Task: estimate the PBEsol result for a substitutional In impurity at the Sn site in cubic Na10SrSn12 (space group I-43m) (1-in-24 replacement) (remark: doubtful).
Answer: substitution energy 0.78 eV

Q: What does HSE06 give for a substitutional S impurity at the N site in monoclinic In2Ga2NSb3 (space group C2) (1-in-4 replacement) (remark: doubtful: it includes the strain energy of another functional's geometry)?
A: The substitution energy is -1.36 eV.